Crystal	Symmetry	Functional	Remark	Heat of formation [eV atom⁻¹]
sodium calcium iridium hydride (NaCaIrH6)	P42/mmc	MACE-MPA-0 (machine-learned potential)	-	-0.61
Li8Hg	I4/mmm	AM05	-	-0.14
Ti6C5Se	C2/m	LAK	doubtful: it includes the strain energy of another functional's geometry	-0.82
intermetallic ScLi4Sn	F-43m	DFT (r2SCAN)	-	-0.13